DFT results

With r2SCAN, we obtain for Pd2Pt3Ga2 [C2/m] a σ_abs/V for a small spherical nanoparticle in water at λ = 400–700 nm of 18 μm²/μm³ and a σ_abs/V for a small spherical nanoparticle in water at λ = 700–1350 nm of 4.9 μm²/μm³.

Calculations on Ti3TaMn2 [P4/mmm] with r2SCAN yield a spontaneous magnetization of 0.11 T and an electron spin polarisation at εF of -45 %.

With r2SCAN, we obtain for Mg4ZrAg5 [P4/mmm] a G of 30.7 GPa, a Young modulus of 81.2 GPa, a Poisson's ratio of 0.32, a theoretical density of 6.56 g/cm³, a bulk modulus under hydrostatic loading of 77.1 GPa and an elastic anisotropy index Aᵁ of 3.1.

With HSE06, we obtain for Fr2Cu3SnF12 [R-3m] a calculated band-gap energy of 4.7 eV.

Calculations on Sc3Co2Pt [P4/mmm] with r2SCAN yield a scandium 3d density of states at the Fermi energy per eV per scandium atom of 0.32, a cobalt 3d density of states at the Fermi energy per eV per cobalt atom of 0.12 and a platinum 5d density of states at the Fermi energy per eV per platinum atom of 0.13.

With r²SCAN shifted to the HSE06 gap, we obtain for ScRhO3 [Cmcm] a n (E ∥ a, λ = 589 nm) of 2.68, a refractive index along the b axis at 589 nm of 2.67 and a n (E ∥ c, λ = 589 nm) of 2.57.

With r2SCAN, we obtain for La3YPt4 [P-1] a total DOS at the Fermi energy calculated with SOC of 0.69 per eV per atom and an E_coh (SOC) of 5.77 eV/atom.

Calculations on VCr2B2 [P4/mbm] with r2SCAN yield an average V Bader charge of 0.89 e, an average Cr Bader charge of 0.62 e and an average B Bader charge of -1.06 e.

Calculations on BaTeSe2 [C222] with HSE06 yield a bandgap calculated with spin–orbit coupling (SOC) of 0.00 eV.

Calculations on KEu2Cl6 [P-31m] with r²SCAN+rVV10 yield a spontaneous magnetization of 0.53 T and an electron spin polarisation at εF of 100 %.

Calculations on ZrNiGe2 [P4/nmm] with r2SCAN yield an elastic stiffness constant C11 of 228 GPa, an elastic stiffness constant C12 of 87.3 GPa, an elastic stiffness constant C13 of 95.5 GPa, an elastic stiffness constant C33 of 182 GPa, an elastic stiffness constant C44 of 101 GPa and an elastic stiffness constant C66 of 100 GPa.

With r2SCAN, we obtain for VRh4Ge2 [R-3m] a ρλ product along the least favorable axis of 42.4 ×10⁻¹⁶ Ω m².

Calculations on La2Pt8Si [Amm2] with r2SCAN yield a perceptual lightness L* of 81, an a* (CIELAB colour) of 2, a CIE 1976 b* coordinate of 4 and a C* (CIELAB color) of 5.

With r²SCAN+rVV10, we obtain for Tl5UTe5 [P-1] a hole band mass in a direction inclined at 4° to [100] of 0.31 m_0, a hole mass along an axis tilted 13° from [01−1] of 2.2 m_0 and a hole mass along an axis tilted 11° from [111] of 4.0 m_0.

Calculations on V2Ir3Pt3 [P-6m2] with r2SCAN yield a magnetic moment of 0.1 μ_B/atom.

With r2SCAN, we obtain for Ca3Rh8In [R3m] a mean Bader basin volume V_Bader of Ca of 12.3 Å3, a mean Bader basin volume V_Bader of Rh of 18.9 Å3 and a mean Bader basin volume V_Bader of In of 18.2 Å3.

With r2SCAN, we obtain for Sc9Ga3O2 [P-3m1] a scandium 3d density of states at the Fermi energy per eV per scandium atom of 0.73, a gallium 4s density of states at the Fermi energy per eV per gallium atom of 0.002, a gallium 4p density of states at the Fermi energy per eV per gallium atom of 0.050 and an oxygen 2p density of states at the Fermi energy per eV per oxygen atom of 0.033.

With r2SCAN, we obtain for YbNiIn4 [Cmcm] a Ni–In nearest-neighbor distance of 2.56 Å, a minimum In–In interatomic distance of 2.94 Å and an Yb–In nearest-neighbor distance of 3.24 Å.

Calculations on H-type lanthanum disilicate with r2SCAN yield an electron band mass of 13.00 m_0.

With r²SCAN+rVV10, we obtain for WMoTe2Se2 [P-3m1] a K/μ of 1.35, a longitudinal wave velocity of 3.30 km/s, a shear-wave speed cs of 2.02 km/s, a Debye sound velocity vD of 2.23 km/s, a Debye temperature TD of 233 K and a κph,min of 0.50 W/(m K).

Calculations on CaRuRhSi2 [I-4m2] with r2SCAN yield an average interband ε₂ between 800 and 2500 nm of 19.

Calculations on Ti5Co4Ga [P4/mmm] with r2SCAN yield a spontaneous magnetization of 0.39 T and an electron spin polarisation at εF of 56 %.

Calculations on NaSnF5 [C2/c] with r2SCAN yield a density-of-states mass of conduction electrons of 0.72 m_0, an effective density of states in the conduction band at 300 K of 1.5e+19 per cm³, an energy separation between the two lowest conduction bands of 2.17 eV, a hole effective mass of 11 m_0, a m*_DOS,h of 9.5 m_0 and an effective DOS Nv (T = 300 K) of 7.3e+20 per cm³.

Calculations on YIn3S6 [P21/m] with r2SCAN yield a B0 of 71 GPa.